Computed values

[r²SCAN] GaAlSe2 (I4/mcm): in-plane electron effective mass m*_ab = 0.40 m_0, electron m* (∥ c) = 0.25 m_0
[r²SCAN+rVV10] orthorhombic magnesium manganese selenide (Mg3MnSe4) (Pmn2_1): electron m* (∥ c) = 0.25 m_0, electron effective mass along the b axis = 0.30 m_0, effective mass of electrons along the crystallographic a axis = 0.31 m_0
[r²SCAN] monoclinic K5IO6 (C2/m): electron effective mass at 11° from c* = 0.48 m_0, electron m* at 11° relative to the a axis = 0.57 m_0, electron effective mass along the b axis = 0.58 m_0
[r²SCAN+U] tetragonal potassium nickel fluoride (K2NiF5) (P4/mmm): in-plane electron effective mass m*_ab = 27 m_0